Calculated properties

[DFT-r2SCAN] scheelite-type strontium molybdate(VI): mean electron effective mass = 2.48 electron masses